Calculated properties

Calculations on a freestanding sheet of Sb2Se2Te with MACE-MPA-0 (machine-learned potential) yield a lowest optical phonon frequency at Γ (imaginary shown as negative) of 46.40 1/cm.
Calculations on Zr2Ni (#140) with optB88-vdW yield a lowest optical phonon frequency at Γ (imaginary shown as negative) of 125.7 1/cm.
With DFT (r2SCAN), we obtain for AuTlTe2 (#119) (biaxial ε_∥ = -1.5%, (001) plane) a lowest optical phonon frequency at Γ (imaginary shown as negative) of 33.82 1/cm.
Calculations on Ga2PAs (P3m1) (at 3 GPa) with DFT (PBE) yield a lowest optical phonon frequency at Γ (imaginary shown as negative) of 60.82 1/cm.
With SevenNet-l3i5 (machine-learned potential), we obtain for KYMn2O6 (P-6m2) a lowest optical phonon frequency at Γ (imaginary shown as negative) of -268.2 1/cm.
With DFT-LDA, we obtain for 1T-TiSe2 (P-3m1) (-0.8% biaxial strain in the (0001) plane) a lowest optical phonon frequency at Γ (imaginary shown as negative) of 144.3 1/cm.
With PET-OMat-S (machine-learned potential), we obtain for a freestanding sheet of Zn2NBr a lowest optical phonon frequency at Γ (imaginary shown as negative) of 68.57 1/cm.
With SevenNet-0 (machine-learned potential), we obtain for Sn5ZnO6 (#164) a lowest optical phonon frequency at Γ (imaginary shown as negative) of -168.5 1/cm.
With DFT (r2SCAN), we obtain for TiTaRu2 (#123) (at 8 GPa) a lowest optical phonon frequency at Γ (imaginary shown as negative) of 139.6 1/cm.
Calculations on InGaN2 (P-4m2) with DFT (PBE) yield a lowest optical phonon frequency at Γ (imaginary shown as negative) of 143.7 1/cm.
Calculations on In3PSb2 (Imm2) with DFT-LDA yield a lowest optical phonon frequency at Γ (imaginary shown as negative) of 41.27 1/cm.
With DFT (PBEsol), we obtain for Cs4HfGeCl12 (R-3m) a lowest optical phonon frequency at Γ (imaginary shown as negative) of 25.20 1/cm, an average electronic part of the relative permittivity of 2.998 and a n_∞ (orientational average) of 1.732.